DFT results

rhombohedral Ga$_{7}$Cu$_{2}$Sc$_{3}$ in R$\bar{3}$m, rhombohedral by DFT-r2SCAN -> atomic volume 16 Å3/atom
cubic AcSrB$_{12}$ in Fm$\bar{3}$m, cubic by DFT-r2SCAN -> formation energy from the elements -0.6 eV/atom